DFT results

[HSE06 ΔSCF on r2SCAN+rVV10 geometries] bare monoclinic HfO2(001), surface Hf atom (bonded to 6 O, and to F of the adsorbate; 1.1 Å below the adsorbate-free surface's top heavy atom) beside reacted MoF6 (split into F4Mo (on Hf and O) and 2 × F (on Hf)), coverage 0.95 per nm² (remark: its lab check passed, but had no case like this; the surface is metastable, as it has a lower form; its calibration, in a metal, may not carry over; other products may be lower; less sure for a transition metal in a compound): Hf 4f7/2 binding energy (referenced to the vacuum level of the adsorbate-free surface, calibrated to one measured line) = 22.07 eV